First-principles data

Within r2SCAN shifted to the HSE06 gap, Ag₂BiF₆ [C2/m] is found to have a long-wavelength index of refraction of 2.39, an ε∞ of 5.71, a 589 nm refractive index of 1.48, a long-wavelength Δn of 1.502, a birefringence value (Δn) at λ = 589 nm of 0.827 and a direct absorption onset at α = 1 μm⁻¹ of 0.82 eV. Within r2SCAN+rVV10 shifted to the HSE06 gap, Cs₃La₂CeSe₆ [C2/m] is found to have a long-wavelength index of refraction of 2.05, an ε∞ of 4.19, a 589 nm refractive index of 2.11, a long-wavelength Δn of 0.067, a birefringence value (Δn) at λ = 589 nm of 0.078 and an Abbe number Vd of 24.